Simulation summary

GaN, Be(i)–B(Ga), charge +2, Cs symmetry, local vibrational mode: the 12th highest of 13, shared by the defect's Be and B, in a phonon gap
functional: r2SCAN
fraction of the mode's kinetic energy on one N atom 1.46 Å from the defect B atom: 0.03
kinetic energy distribution (KED) fraction for one gallium atom in the vicinity of the defect: 0.02
polar angle θ of the displacement relative to c (defect Be): 89 degrees

ZnO, V(Zn)–S(O), charge 0, Cs symmetry, local vibrational mode: the 3rd highest of 4 found about its light atoms, in a phonon gap
functional: r2SCAN
fraction of the mode's kinetic energy on one O atom 1.75 Å from the defect S atom: 0.56
fraction of the mode's kinetic energy localized on the defect's S atom: 0.31
fraction of the mode's kinetic energy on a Zn atom 2.35 Å from the defect's S atom: 0.02
polar angle θ of the displacement relative to c (defect S): 89 degrees